H⁻ production by DEA to gas-phase V(O)H₂ with V(O)H as the neutral fragment / PBE0-D3(BJ)//ωB97X-D3(BJ) (remark: not checked against measurements) / thermochemical threshold energy at 0 K: 1.70 eV
the gas-phase dissociative ionization e⁻ + Si(OMe)(OEt) → Si(OEt)⁺ + OCH3 + 2 e⁻ / PBE0-D3(BJ)//ωB97X-D3(BJ) (remark: not checked against measurements) / thermochemical threshold energy at 0 K: 10.74 eV